Computed values

| crystal | system | functional | remark | result |
|---|---|---|---|---|
| added Ti atom in a-Ta$_{36}$Si$_{14}$N$_{50}$ | relaxed from the largest voids, mean over sites | r²SCAN | this method missed its lab check; a learned potential made the glass; the glass settled further at some sites; single hops understate the barrier to diffusion | lowest single-hop migration barrier 1.72 eV; transition-state solution energy for the easiest hop, relative to bulk titanium 0.15 eV |
| added Mo atom in a-Ta$_2$N | relaxed from the largest voids, mean over sites | r²SCAN | this method missed its lab check; a learned potential made the glass; other atoms move most in some hops; some hops don't start from their lowest state; single hops understate the barrier to diffusion | lowest single-hop migration barrier 1.58 eV; transition-state solution energy for the easiest hop, relative to bulk molybdenum 2.16 eV |
| added Sn atom in a-W$_2$N | relaxed from the largest voids, mean over sites | PBEsol on r2SCAN geometries | the same calculation in r2SCAN missed its lab check; a learned potential made the glass; a lower path may be missing; the glass settled further at some sites; single hops understate the barrier to diffusion | lowest single-hop migration barrier 2.86 eV; transition-state solution energy for the easiest hop, relative to bulk tin 3.49 eV |
| added Ta atom in a-Ta$_{50}$Si$_{20}$N$_{30}$ | relaxed from the largest voids, mean over sites | r²SCAN | this method missed its lab check; a learned potential made the glass; other atoms move most in some hops; some hops don't start from their lowest state; single hops understate the barrier to diffusion | lowest single-hop migration barrier 1.85 eV; transition-state solution energy for the easiest hop, relative to bulk tantalum 1.89 eV |